Computed values

Crystal  Case  Theory  Remark  Relative energy of the transition state (zero = separated reactants) [eV]  Energy barrier of the reverse step [eV]
α-cristobalite SiO2(101) with 4.9 single silanols per nm²  reaction O-InMe2* + O3 → O-InMe(OOOMe)* (oxidant's insertion; following O-H* + InMe3 → O-InMe2* + CH4; the grafted In is bonded to one O and one OH of the surface), 1.63 nm² cell  ωB97M-V//r2SCAN+rVV10  not checked against measurements; one determinant describes ozone poorly  -0.26  2.58